Calculated properties

Calculations on rhombohedral ordered CdSe0.25Te0.75 (space group R3m) with DFT (LDA) (remark: doubtful: it includes the strain energy of another functional's geometry) yield an energy relative to the Pm structure of -0.32 meV/atom.
With PET-MAD-S 1.6 (machine-learned potential), we obtain for 2H-SiC (space group P63mc) an energy relative to the Pm structure of -991.6 meV/atom.
Calculations on zinc-blende SiGe (space group F-43m) with MACE-MPA-0 (machine-learned potential) yield an energy relative to the Pm structure of 18.53 meV/atom.
With DFT-PBE, we obtain for zinc-blende GeC an energy relative to the Pm structure of -344.0 meV/atom.
Calculations on GaAlN2 (space group P3m1) with PW91 (remark: doubtful: it includes the strain energy of another functional's geometry) yield an energy relative to the Pm structure of 3.38 meV/atom.
With DFT-PBE, we obtain for orthorhombic Zr2N2O (space group Pnma) (remark: doubtful: it includes the strain energy of another functional's geometry) an energy relative to the Pm structure of -25.13 meV/atom.
With PBE+U, we obtain for MgCuO2 (space group R-3m) (remark: doubtful: it includes the strain energy of another functional's geometry) an energy relative to the Pm structure of 12.08 meV/atom.
Calculations on rhombohedral RuCo (space group R-3m) with vdW-DF (remark: not the ground state; doubtful: it includes the strain energy of another functional's geometry) yield an energy relative to the Pm structure of 17.85 meV/atom.
Calculations on tetragonal BaTiO3 (space group P4mm) with DFT-PBEsol yield an energy relative to the Pm structure of 0.82 meV/atom.
Calculations on Ge2Si (space group I4/mmm) with rSCAN (remark: doubtful: it includes the strain energy of another functional's geometry) yield an energy relative to the Pm structure of 596.4 meV/atom.
Calculations on MgZnO2 (space group P3m1) with PET-MAD-S 1.6 (machine-learned potential) yield an energy relative to the Pm structure of -1.07 meV/atom.
Calculations on In3GaN4 (space group P63mc) with DFT (r2SCAN) (remark: doubtful: it includes the strain energy of another functional's geometry) yield an energy relative to the Pm structure of -18.19 meV/atom.